DFT results

GGA-PBEsol predicts that monoclinic Sr2Li2CuAgO4 [C2, #5] has an enthalpy of mixing ΔH_mix from the P-4m2 end members SrLiCuO2 and SrLiAgO2 of -13.90 meV atom⁻¹ and a reciprocal of the direction-averaged inverse hole effective mass of 1.083 m₀. GGA-PBEsol predicts that the (100) surface of SrTe2 [I4/mcm] (13.8 Å film) has an EA of 3.73 eV.